{"formula": "La3CoIn3Ge2", "sg": "P-62m", "xc": "r2SCAN meta-GGA", "mean Bader effective charge QB of La [e]": 1.36, "mean Bader effective charge QB of Co [e]": -0.65, "mean Bader effective charge QB of In [e]": -0.23, "mean Bader effective charge QB of Ge [e]": -1.37}
{"formula": "orthorhombic vanadium diantimonide", "sg": "Fddd, orthorhombic", "xc": "r2SCAN meta-GGA", "V-3d N(EF) per eV per V atom": 0.69, "Sb-5s N(EF) per eV per Sb atom": 0.020, "Sb-5p N(EF) per eV per Sb atom": 0.14}
{"formula": "rhombohedral CaMg₂Ag₄Al", "sg": "R3̄m, rhombohedral", "xc": "r2SCAN meta-GGA", "shortest Ag–Al distance [Å]": 2.62, "shortest Mg–Ag distance [Å]": 2.76, "shortest Ca–Ag distance [Å]": 3.15}
{"formula": "orthorhombic Y₂Ir₂In", "sg": "Immm, orthorhombic", "xc": "r2SCAN meta-GGA", "Y-4d N(EF) per eV per Y atom": 0.60, "Ir-5d N(EF) per eV per Ir atom": 0.58, "In-5s N(EF) per eV per In atom": 0.059, "In-5p N(EF) per eV per In atom": 0.59}
{"formula": "triclinic palladium hexafluoroantimonate", "sg": "P1̄, triclinic", "xc": "r²SCAN+rVV10", "effective mass of electrons along the crystallographic b axis [m_e]": 2.4, "electron effective mass at 18° from the normal to the bc plane [m_e]": 49}
{"formula": "double perovskite Ca₂ScSbO₆", "xc": "r2SCAN meta-GGA", "elastic constant C46 [GPa]": 1.7}
{"formula": "orthorhombic Cu₆ZnIn", "sg": "Pmm2, orthorhombic", "xc": "r2SCAN meta-GGA", "intensity reflection coefficient at 450 nm [%]": 51, "intensity reflection coefficient at 550 nm [%]": 79, "intensity reflection coefficient at 633 nm [%]": 90, "intensity reflection coefficient at 650 nm [%]": 90}
{"formula": "orthorhombic NbFeGe", "sg": "Pnma, orthorhombic", "xc": "r2SCAN meta-GGA", "density of states at the Fermi level [per eV per atom]": 0.47}